First-principles data

| compound | space group | system | theory | remark | result | experiment |
|---|---|---|---|---|---|---|
| CrSr3N3(0001) slab | #176 | d_slab = 5.3 Å | GGA-PBEsol | doubtful | electron affinity χ 1.93 eV | - |
| α-Ga2O3(0001) slab | - | d_slab = 11.2 Å | rev-vdW-DF2 | - | electron affinity χ 4.32 eV | Ga2O3 (β): electron affinity = 4 eV (bulk) |
| NiTiSi2 | #47 | - | r²SCAN | - | density of states N(E) averaged over approximately EF ± 0.4 eV 0.471 states/eV per atom | - |
| TiNiCu | I4mm | (110) surface, 4.4 Å film | GGA-PBE | - | WF 4.32 eV | - |
| Bi2Te3 | #166 | ultrathin sheet, 1-layer | GGA-PBE | - | electron affinity χ 4.28 eV | Bi2Te3 (R-3m): electron affinity = 5.2 eV |
| GeSe | - | neutral vacancy on the Se sublattice in a sheet, 36-site supercell | HSEsol | doubtful | ionization potential (IP) 4.50 eV | - |
| Ni2YSi2(100) slab | #139 | d_slab = 5.9 Å | r²SCAN | - | WF 4.18 eV | - |
| Pt2Si | P31m | - | GGA-PBEsol | - | density of states N(E) averaged over approximately EF ± 0.4 eV 0.199 states/eV per atom | - |
| IrO2(100) slab | #136 | d_slab = 6.7 Å | GGA-PBEsol | - | WF 6.24 eV | - |
| TiLaGe2 | #63 | neutral vacancy on the Ti sublattice, 32-atom supercell, elemental reference states | GGA-PBEsol | - | E_form 2.16 eV | - |
| ordered Ge0.5Si0.5O2(010) slab | #7 | d_slab = 10.2 Å | GGA-PBEsol | - | γ_surf 1.30 J m⁻² | - |
| AlAgTe2 | #122 | - | PET-OMAD-S (machine-learned potential) | - | VRH shear modulus G 16.31 GPa; Hill Young's modulus EH 43.90 GPa; C11 62.76 GPa; C12 40.91 GPa; C13 40.55 GPa; C33 58.17 GPa | - |
| δ-TiH2(110) slab | - | d_slab = 4.6 Å | r²SCAN | - | WF 3.25 eV | - |
| ordered Sn0.25Si0.75 | #42 | - | GGA-PBE | - | Debye characteristic temperature from elastic data 374.7 K | - |
| rock-salt PbSe | #225 | substitutional I on the Se site, dopant: I, 25% | r²SCAN | - | theoretical largest spacing between adjacent energy levels near the Fermi level 0.686 eV; theoretical E_LUMO − E_HOMO 0.000 eV | undoped PbSe (cubic, Fm-3m): band gap = 0.28 eV (direct) |
| ordered Zr0.5Ti0.5Si | #26 | - | GGA-PBE | - | density of states N(E) averaged over approximately EF ± 0.2 eV 0.312 states/eV per atom | - |